Simulation summary

transition-state theory on rev-vdW-DF2//r2SCAN+rVV10 predicts that the reaction HfCl4 → HfCl3* + Cl* at a full inhibitor layer of pentanenitrile (bound by BuCN → C5H8N* + ½ H2; 2.5 per nm²), less one molecule per cell, on Ru (0001), bare (lateral cell area 1.57 nm², under 10 Pa of gas) (remark: not checked against measurements; other bonds change too; with estimated vibrations) has an Arrhenius activation energy referenced to the adsorbed state at 250 °C of 0.22 eV, a lg(k/s⁻¹) for the reaction starting from the adsorbed state, 250 °C of 11.0, a log10(k_rev/s⁻¹) at 250 °C of 12.2 and a base-10 logarithm of the per-site forward rate in s⁻¹ at 250 °C, assuming no reverse reaction of 4.1.

transition-state theory on rev-vdW-DF2//r2SCAN+rVV10 predicts that the reaction Mo(C6H6)2 → C12H11Mo* + H* (by C-H scission) at a full inhibitor layer of (dimethylamino)trimethylsilane (bound by SiMe3(NMe2) → SiC5H14N* + ½ H2; 2.0 per nm²), less one molecule per cell, on bare W(110) (1.48 nm² cell, gas at 10 Pa) (remark: not checked against measurements; with estimated vibrations) has an Arrhenius activation energy referenced to the adsorbed state at 250 °C of 0.10 eV, a lg(k/s⁻¹) for the reaction starting from the adsorbed state, 250 °C of 12.1 and a log10(k_rev/s⁻¹) at 250 °C of 8.4.

transition-state theory on r2SCAN+rVV10 predicts that the reaction C8H18O3P* + H2 → OctPO3H2 + H* at a full inhibitor layer of octylphosphonic acid (bound by OctPO3H2 + OH* → PC8H18O3* + H2O; 0.7 per nm²) on methylated a-SiO2 (SiOCH model) with 2.8 Si-CH3 and 1.4 OH per nm² (lateral cell area 1.45 nm², under 10 Pa of gas) (remark: this method missed its lab check on layers' densities and losses; crowded by its periodic images; one patch of a glass that a learned potential made; the slab may have a lower form) has an Arrhenius activation energy referenced to the adsorbed state at 250 °C of 1.51 eV, a log10 of the prefactor of the reaction from the adsorbed state in s⁻¹ at 250 °C of 10.7, a lg(k/s⁻¹) for the reaction starting from the adsorbed state, 250 °C of -3.9, a log10(k_rev/s⁻¹) at 250 °C of 8.9 and a log10 of the reactive sticking coefficient at 250 °C of -16.7.

transition-state theory on optB88-vdW//r2SCAN+rVV10 predicts that the reaction W(CO)6 → W(CO)5* + CO at a full inhibitor layer of (dimethylamino)trimethylsilane (bound by SiMe3(NMe2) + H* → SiC3H9* + C2H7N; 2.7 per nm²), less one molecule per cell, on amorphous Al2O3 with 7.2 OH/nm² (lateral cell area 1.11 nm², under 10 Pa of gas) (remark: not checked against measurements; one patch of a glass that a learned potential made; the slab has a lower form; with estimated vibrations) has an Arrhenius activation energy referenced to the adsorbed state at 250 °C of 1.38 eV, a lg(k/s⁻¹) for the reaction starting from the adsorbed state, 250 °C of -2.1, a log10(k_rev/s⁻¹) at 250 °C of 2.5, a log10 of the rate coefficient for desorption of the gaseous product in s⁻¹ at 250 °C of 12.3 and a log10 of the reactive sticking coefficient at 250 °C of -11.5.